Computed values

1. reaction Rh(MeCp)(chd)* → Rh(MeCp)* + chd* on Rh(211) precovered with 7.9 NH per nm², 1.78 nm² cell, chd: 1,3-cyclohexadiene: optB88-vdW//rev-vdW-DF2 (remark: the same calculation in rev-vdW-DF2 missed its lab check on clean surfaces' barriers; DFT didn't follow the whole path; it binds differently on the clean surface; the clean surface's value is doubtful) transition-state destabilisation relative to the clean surface, both energies referenced to the gas (positive = less stable) 3.38 eV
2. decomposition of adsorbed Ir(Me-amd)(CO)2 into Ir(CH3NC(CH3)NCH2)(CO)2* plus H* on iridium ((111) facet) preloaded with 23.6 B per square nanometre, 1.61 nm² cell, Me-amd: N,N'-dimethylacetamidinate: r2SCAN+rVV10//rev-vdW-DF2 (remark: the same calculation in rev-vdW-DF2 missed its lab check on clean surfaces' barriers; the surface itself rearranges; the layer rearranges into a higher form than its reference, and a lower one may exist; the search may have missed a lower arrangement of the layer; the barrier may be too low, as DFT didn't follow the whole path; the clean surface's cell may differ in width) transition-state destabilisation relative to the clean surface, both energies referenced to the gas (positive = less stable) 1.02 eV
3. scission of SiH3CH3* into CH3* and SiH3* on Si-terminated WSi2 (112) in its tetragonal form, precovered with 18.5 W atoms per nm², A = 1.24 nm²: r2SCAN+rVV10//rev-vdW-DF2 (remark: the same calculation in rev-vdW-DF2 missed its lab check on clean surfaces' barriers; the layer is metastable; only an estimate, as no saddle converged; it binds differently on the clean surface; further bonds break past the saddle; the top lies below the separated reactants or products) transition-state destabilisation relative to the clean surface, both energies referenced to the gas (positive = less stable) -4.06 eV
4. reaction Ru(cymene)(tmm)* → Ru(cymene)* + tmm* on Ru(0001) precovered with 1.9 tmm per nm², 1.59 nm² cell, cymene: p-cymene, tmm: trimethylenemethane: rev-vdW-DF2 (remark: this method missed its lab check on clean surfaces' barriers; the clean surface's value is doubtful; only an estimate, as no saddle converged; it binds differently on the clean surface) transition-state destabilisation relative to the clean surface, both energies referenced to the gas (positive = less stable) 1.30 eV
5. reaction H2* → 2 H* on Mo(110) precovered with 1.7 PhMe per nm², A = 1.75 nm²: r2SCAN+rVV10//rev-vdW-DF2 (remark: the same calculation in rev-vdW-DF2 missed its lab check on clean surfaces' barriers; the search may have missed a lower arrangement of the layer; the clean surface's cell may differ in width) transition-state destabilisation relative to the clean surface, both energies referenced to the gas (positive = less stable) 0.02 eV
6. the reaction SiCl2* → SiCl* + Cl* on Si-terminated Mo3Si(110) precovered with 14.8 F per nm², 1.35 nm² cell: optB88-vdW//rev-vdW-DF2 (remark: the same calculation in rev-vdW-DF2 missed its lab check on clean surfaces' barriers; the layer has a lower arrangement that the search missed; the barrier may be too high, as the path starts above the reactants' lowest state; the surface itself rearranges; counts from the reactant's rearranged layer; the top may be too high, as its layer is in a higher form than the reactant's; may include a further rebuilding of the surface; only an estimate, as no saddle converged) transition-state destabilisation relative to the clean surface, both energies referenced to the gas (positive = less stable) 1.57 eV
7. reaction Al(CH3)3* → Al(CH3)2* + CH3* on Al-terminated RuAl(100) precovered with 2.5 Me-amd per nm², 1.61 nm² cell, Me-amd: N,N'-dimethylacetamidinate: optB88-vdW//rev-vdW-DF2 (remark: the same calculation in rev-vdW-DF2 missed its lab check on clean surfaces' barriers; the layer rearranges into a higher form than its reference, and a lower one may exist; the clean surface's cell may differ in width) transition-state destabilisation relative to the clean surface, both energies referenced to the gas (positive = less stable) 0.39 eV
8. reaction SiH4* + F* → SiH3* + HF* on Ru/Si-terminated CsCl-type RuSi(110) precovered with 12.3 F per nm², A = 0.97 nm²: rev-vdW-DF2 (remark: this method missed its lab check on clean surfaces' barriers; the layer has a lower arrangement that the search missed; the surface itself rearranges; the layer rearranges into a lower form than its reference; may include a further rebuilding of the surface; it binds differently on the clean surface) transition-state destabilisation relative to the clean surface, both energies referenced to the gas (positive = less stable) 1.85 eV
9. the reaction Pt(CH3)3(Cp)* → Pt(CH2)(CH3)2(Cp)* + H* on Si-terminated PtSi(011) (axes b < a < c) precovered with 17.7 Pt per nm², 1.58 nm² cell: optB88-vdW//rev-vdW-DF2 (remark: the same calculation in rev-vdW-DF2 missed its lab check on clean surfaces' barriers; the barrier may be far too high, as the path may not begin at the reactant's lowest pose; it binds differently on the clean surface) transition-state destabilisation relative to the clean surface, both energies referenced to the gas (positive = less stable) -1.54 eV
10. the reaction HCl* → Cl* + H* on Si-terminated MnP-type RhSi(011) (axes b < a < c) precovered with 8.8 Cl per nm², 1.58 nm² cell: optB88-vdW//rev-vdW-DF2 (remark: the same calculation in rev-vdW-DF2 missed its lab check on clean surfaces' barriers; the saddle has no imaginary mode on a rigid slab; it binds differently on the clean surface) transition-state destabilisation relative to the clean surface, both energies referenced to the gas (positive = less stable) 0.54 eV